Calculated properties

Compound & System & Method & Remark & Result \\
\hline
helium–aluminum neutral-atom pair in isolation & lowest electronic state found, relative to the separated-atom limit & scalar-relativistic LDA & not checked against measurements & potential energy of interaction with the atoms 0.6 Å apart 65.32 eV; potential energy of interaction with the atoms 0.7 Å apart 40.12 eV; potential energy of interaction with the atoms 0.8 Å apart 24.78 eV; potential energy of interaction with the atoms 0.9 Å apart 15.47 eV; potential energy of interaction with the atoms 1 Å apart 9.798 eV; potential energy of interaction with the atoms 1.1 Å apart 6.328 eV \\
copper–platinum neutral-atom pair in isolation & lowest electronic state found, relative to the separated-atom limit & scalar-relativistic ωB97M-V & not checked against measurements & potential energy of interaction with the atoms 0.8 Å apart 446.5 eV; potential energy of interaction with the atoms 0.9 Å apart 266.8 eV \\
zinc–iodine neutral-atom pair in isolation & lowest electronic state found, relative to the separated-atom limit & scalar-relativistic PBE0 & not checked against measurements & potential energy of interaction with the atoms 0.3 Å apart 9595.7 eV; potential energy of interaction with the atoms 0.35 Å apart 6458.0 eV; potential energy of interaction with the atoms 0.4 Å apart 4550.5 eV; potential energy of interaction with the atoms 0.45 Å apart 3217.8 eV; potential energy of interaction with the atoms 0.5 Å apart 2298.5 eV; potential energy of interaction with the atoms 0.6 Å apart 1266.6 eV \\
cobalt–tantalum neutral-atom pair in isolation & lowest electronic state found, relative to the separated-atom limit & scalar-relativistic LDA & not checked against measurements & potential energy of interaction with the atoms 0.3 Å apart 10722.1 eV; potential energy of interaction with the atoms 0.35 Å apart 7083.6 eV; potential energy of interaction with the atoms 0.4 Å apart 4770.9 eV; potential energy of interaction with the atoms 0.45 Å apart 3310.4 eV; potential energy of interaction with the atoms 0.5 Å apart 2362.3 eV; potential energy of interaction with the atoms 0.6 Å apart 1263.0 eV \\